Computed values

DFT-r2SCAN run on Ti2ZnGa in P4/mmm finished: magnetization M = 0.00 μB per atom
DFT-r2SCAN run on monoclinic TaNbO₅ in #9 finished: hole eff. mass (6° from ab-plane normal) = 2.4 m₀, hole effective mass along the b axis = 2.6 m₀, hole effective mass mh* at 6° from [100] = 4.0 m₀
r2SCAN+U run on CrTiSnO6 in P42nm finished: density of states effective mass for electrons = 5.2 m₀, conduction band effective density of states Nc at 300 K = 3e+20 cm^-3, energy of the next same-spin conduction band above the lowest conduction band = 0.00 eV, exchange splitting between the conduction band minima of the two spin channels = 1.69 eV, effective mass of a hole (m*h) = 2.8 m₀, density of states effective mass of holes = 2.4 m₀
DFT-r2SCAN run on tetragonal Rb₂PbCuF₆ in #87 finished: density of states effective mass for electrons = 13 m₀, conduction band effective density of states Nc at 300 K = 1.2e+21 cm^-3, energy of the next same-spin conduction band above the lowest conduction band = 2.98 eV, effective mass of a hole (m*h) = 1.8 m₀, density of states effective mass of holes = 2.2 m₀, effective density of states at the valence band edge at 300 K = 8.2e+19 cm^-3